Calculated properties

low-cristobalite SiO₂(101) (single-silanol coverage: 4.9 nm⁻²), band of the bend of OH bonded to Si (mixed with the Si-O stretch of OH bonded to Si; 2 modes per cell) at the reacting site before the step O-SiMe3* + InMe3 → O-InMe2* + SiMe4 (earlier: SiMe3(NMe2) binds at O-H and loses NMe2 as HNMe2), lateral cell size 1.6 nm² / DFT (PBEsol) (remark: such values missed their lab check in r2SCAN+rVV10) / harmonic vibrational frequency (intensity-weighted average): 885 cm⁻¹
zincblende SiGe (space group F-43m, cubic), mercury substitutional on silicon (Hg_Si), an ordered alloy, charge 0, spin 1, about C3v symmetry, nucleus: Hg with 4 Ge at 2.49 to 2.59 Å, part of the defect, 2.59 Å from the atom with the most spin / PBEsol on HSE06 geometries (remark: the ground state is unsure) / net spin within the atom's Voronoi cell: 0.172 electrons
aminated monoclinic HfO2(001), with 3.8 bridging NH2 and 3.8 bridging OH per nm², then modified (added HCl: 1.9 per nm²), recoil ejection of Cl from the surface, kick along the outward normal to the Cl atom, which has 2 Cl-Hf bonds to the surface and lies 0.96 Å below the highest atom, 1.06 nm² cell at 0 K / r2SCAN molecular dynamics (remark: not checked against measurements; it probably comes clear as an ion, and the cost of making it neutral is counted) / estimated final outward KE of ejected Cl following a recoil of 6.975 eV: 0.01 eV
O3 adsorbed on Ru(0001) precovered with 2.0 tmm per nm², 1.02 nm² cell, tmm: trimethylenemethane / rev-vdW-DF2 (remark: an adsorbed state may be short-lived; it may split as it lands) / shortest O-Ru distance (adsorbate O, surface Ru): 1.96 angstrom / r_max(O–O), adsorbate-internal bonds: 1.45 angstrom
bixbyite In2O3 (space group Ia-3), Ga on In's site next to Zr on In's site, charge +1, on the In site with 6 O at 2.18 Å and the In site with 6 O at 2.13 to 2.23 Å / r2SCAN meta-GGA / net atomic charge from Bader analysis for one In atom 4.5 Å from the center of the defect: 1.93 e / net atomic charge from Bader analysis for one In atom 4.6 Å from the center of the defect: 1.93 e / net atomic charge from Bader analysis for one In atom 5.3 Å from the center of the defect: 1.94 e
amorphous oxide of Ga and Zn in the atomic ratio 1:5, O atom (bonded to 1 Ga and 3 Zn; 3.56 Å from the defect) at interstitial H (charge +1; as a hydroxyl; nearest metals Zn at 2.4 Å, Zn at 2.6 Å, Zn at 3.1 Å, Ga at 3.1 Å and Zn at 3.1 Å) / r2SCAN meta-GGA (remark: such values missed their lab check; a learned potential made the glass) / ¹⁷O NMR quadrupolar coupling parameter C_Q: 2.79 MHz / electric field gradient asymmetry parameter: 0.35
zincblende CdTe (space group F-43m, cubic), chlorine-sodium pair (Cl_Te–Na_Cd), charge 0, C3v symmetry, local vibrational mode: the highest of 2, shared by the defect's Cl and Na / r2SCAN meta-GGA (remark: the cell may be too small) / harmonic vibrational frequency: 210 cm⁻¹ / harmonic frequency calculated in the 64-atom host supercell with one k-point: 214 cm⁻¹ / harmonic wavenumber with ³⁷Cl in place of ³⁵Cl at the defect's Cl: 208 cm⁻¹
reaction Co(acac)2* → Co(acac)* + acac* on Co/Si-terminated CoSi(100) precovered with 14.1 Si per nm², 1.56 nm² cell, acac: acetylacetonate / rev-vdW-DF2 (remark: the surface itself rearranges; DFT didn't follow the whole path) / Co–O distance in the transition state, breaking bond: 2.01 angstrom / magnitude of the imaginary frequency at the transition state in the rigid-slab approximation: 45 cm⁻¹ / transition-state net Bader charge of the adsorbate: -2.29 e / change in forward activation energy on including zero-point energy: -0.06 eV
F diffusion along the coincidence interface of Mo(110) with Ti-terminated TiN(111), matched at 14:13 surface cells, rotated by 0.8°, TiN strained by 0.2% and -2.7% / r2SCAN meta-GGA (remark: this method missed its lab check; an idealized interface) / substitutional fluorine energy relative to the most stable fluorine state there: 1.27 eV / ΔE(F_i) relative to the most stable F state there: 0.00 eV
Au self-diffusion along the Σ5 (001) twist grain boundary in fcc Au / r2SCAN meta-GGA (remark: this method missed its lab check) / energy of formation of an Au vacancy: 0.40 eV
EtOH adsorbed on bare β-Si3N4(10-10), intact molecule, surface coverage 0.76 nm^-2 / r2SCAN+rVV10 (remark: a bond of the surface opens) / shortest adsorbate–surface O–Si distance: 1.80 angstrom / largest change in C-O bond length on adsorption: 0.082 angstrom / largest change in C-C bond length on adsorption: -0.011 angstrom / largest change in O-H bond length on adsorption: 0.010 angstrom
Ir(CH₂CHCH₂)₃* + O* → Ir(CH₂CHCH₂)₂(CH₂CHCH)* + OH* on Ir(111) (5.0 O/nm² precoverage), simulation cell of 1.61 nm² in the surface plane / harmonic transition-state theory on r2SCAN+rVV10//rev-vdW-DF2 (remark: the same calculation in rev-vdW-DF2 missed its lab check on clean surfaces' barriers; the barrier may be too high, as the path starts above the reactants' lowest state; may be too fast, as any rise to the separated fragments isn't counted) / log10 of the forward rate constant in site⁻¹ s⁻¹ at 200 °C and unit coverages: -0.2 / log10 of the forward rate constant in site⁻¹ s⁻¹ at 300 °C and unit coverages: 2.1 / log10 of the forward rate constant in site⁻¹ s⁻¹ at 400 °C and unit coverages: 3.7
wurtzite GaN, fluorine-iron pair (F_N–Fe_Ga), charge +2, spin 5/2, about Cs symmetry, nucleus: Ga with 4 N at 1.93 to 1.96 Å, 3.2 Å from the atom with the most spin, mean of 2 alike, the higher in isotropic coupling's size of 2 such / HSE06 hybrid DFT (remark: the isotropic part lacks core polarization) / smallest-magnitude principal value of the ⁶⁹Ga hyperfine tensor: 5.53 MHz / gallium-69 hyperfine parameter along the principal axis of second-strongest coupling: 6.25 MHz / ⁶⁹Ga principal hyperfine coupling constant (largest in magnitude): 9.87 MHz
an O vacancy with added 2 F near the interface of Al2O3 on Al0.25Ga0.75N(0001), 0.8 Å into the amorphous Al2O3 from interface 1, the Ga face, (0001), of Al0.25Ga0.75N against Al2O3 / HSE06 hybrid DFT (remark: one site in one model; a nearby site is lower; a lower state of another sort isn't counted; a lower structure may be missing; not checked against measurements) / binding energy (positive if bound) relative to 2 separate atoms of interstitial F 5.2 Å into the amorphous Al2O3 (Fermi level at the VBM of Al0.25Ga0.75N): 1.73 eV / binding energy (positive if bound) relative to 2 separate atoms of interstitial F 5.2 Å into the amorphous Al2O3 (Fermi level at mid-gap of Al0.25Ga0.75N): 1.73 eV
amorphous SiO₂ containing one OH for every six silicon atoms (simulated as Si₃₆O₇₅H₆), reaction Si-OH + H2S → Si-SH + H2O of one molecule with one Si-OH bond, one representative site: d(Si–O) = 1.61 Å, ∠Si–O–H = 117°, attacked Si neighbors 4 O, leaving O neighbors 1 H + 1 Si / r2SCAN+rVV10 (remark: the glass is a bond-switching model; the highest of 2 saddles; a higher saddle may lie on the way) / ZPE correction to the barrier measured from the separated reactants (free gas and empty glass): 0.15 eV
the reaction Co(tmeda)Cl2* → CoCl2* + tmeda* on Si-terminated CoSi2(111) precovered with 8.1 H per nm², 1.49 nm² cell, tmeda: tetramethylethylenediamine / harmonic transition-state theory on RPBE//rev-vdW-DF2 (remark: an adsorbed state may be short-lived; it may split as it lands; the layer has a lower arrangement that the search missed; may be too fast, as any rise to the separated fragments isn't counted) / log₁₀ of the forward rate constant k_f (s⁻¹) at 200 °C: 8.1 / log₁₀ of the forward rate constant k_f (s⁻¹) at 300 °C: 9.0 / log₁₀ of the forward rate constant k_f (s⁻¹) at 400 °C: 9.7
a-In–Ga–Zn–O with cation ratio In:Ga:Zn = 5:1:6, In atom (bonded to 5 O; 3.63 Å from the defect) at an O vacancy holding two H (charge 0; as two H on metals; the missing O was bonded to 1 In and 2 Zn; nearest metals Zn at 1.9 Å, In at 2.1 Å, Zn at 2.1 Å, Zn at 2.8 Å and Zn at 3.0 Å) / HSE06 on r2SCAN geometries (remark: such values missed their lab check, which had only other elements; a learned potential made the glass; includes a lasting rearrangement of the glass) / QCC C_Q for In-115: 300 MHz
amorphous oxide of Ga and Zn in the atomic ratio 1:2, O atom (bonded to 1 Ga and 2 Zn; 2.81 Å from the defect) at interstitial H (charge -1; as a hydroxyl; nearest metals Zn at 2.4 Å, Zn at 2.4 Å, Zn at 2.7 Å, Zn at 2.9 Å and Ga at 3.3 Å) / LAK on r2SCAN geometries (remark: such values missed their lab check; a learned potential made the glass; metals trap two of the electrons, and in HSE06 such forms are almost never as stable as charge +1; includes a lasting rearrangement of the glass) / ¹⁷O NMR quadrupolar coupling parameter C_Q: 3.51 MHz
NH₂ on Si(111) terminated by one OH group per surface Si atom, intact molecule, surface coverage 0.87 nm^-2 / r2SCAN+rVV10 (remark: an idealized termination) / deformation energy of the substrate: 1.57 eV / ΔE_def of the adsorbate: 0.02 eV / E_int between the deformed adsorbate and surface: -3.49 eV / non-local van der Waals contribution to the adsorption energy: -0.17 eV / ΔE_ZPE on adsorption: 0.22 eV / largest harmonic wavenumber of the adsorbed species: 3449 cm⁻¹
amorphous oxide of In and Ga in the atomic ratio 1:2, Ga atom (bonded to 5 O; 3.88 Å from the defect) at an O vacancy (charge +2; the missing O was bonded to 1 In and 2 Ga; nearest metals Ga at 1.7 Å, Ga at 2.0 Å, In at 2.5 Å, Ga at 3.0 Å and Ga at 3.0 Å) / r2SCAN meta-GGA (remark: not checked against measurements; a learned potential made the glass; without the cell's charged background, about 0.2 eV higher per unit of positive charge; with the core hole its sign may differ) / Ga 1s binding energy shift in the initial-state approximation, relative to the Ga mean in the pristine film: 0.10 eV / initial-state Ga 1s core-level shift (CLS) from the same atom's binding energy in the pristine structure: 0.31 eV
[Au(C₃H₃N₂)₂]⁻ anion in water, linear, singlet, ligand bound by 2 ring N; ligand, in any protonation state: pyrazole / B3LYP-D4/C-PCM with no outer waters / highest ν_harm: 3255 cm⁻¹
Si₂N₂O (space group Cmc2₁, orthorhombic), sinoite structure, axes c < b < a, shear on (100) along [001], other stresses relaxed / r2SCAN meta-GGA / lowest phonon frequency on a small supercell's q-grid at shear strain γ = 31.5% (zone-center acoustic modes omitted, negative for an unstable mode): 4.13 THz
TiTaN2 (space group I41/amd), O migration by the interstitial mechanism, on the way O takes a site of N and pushes that atom out, in the slowest direction, within the (001) plane / r2SCAN + harmonic transition-state theory (remark: not checked against measurements; the real crystal is probably full of vacancies, unlike this ideal one; one saddle of the network is mostly a move of host atoms, with an assumed prefactor; most of the impurity would be trapped at vacancies, so a measured diffusivity would be lower) / log10 of the diffusion coefficient in m²/s at 100 °C: -21.0 / log10 of the diffusion coefficient in m²/s at 400 °C: -14.8 / log10 of the diffusion coefficient in m²/s at 800 °C: -11.9 / effective activation energy of diffusivity, −k_B d(ln D)/d(1/T), at 400 °C: 1.03 eV / log10 of the diffusion pre-exponential factor D_0 (m²/s) at 400 °C: -7.1
outward diffusion of C at the stepped Rh(211) surface, 1.4 C atoms/nm², from its most stable site up to 2.15 Å deep to that on the surface / RPBE + harmonic transition-state theory on rescaled rev-vdW-DF2 geometries and vibrations (remark: the same calculation in rev-vdW-DF2 missed its lab check) / log₁₀ rate constant (s⁻¹) at 200 °C: 5.1 / log₁₀ rate constant (s⁻¹) at 300 °C: 6.4 / log₁₀ rate constant (s⁻¹) at 400 °C: 7.4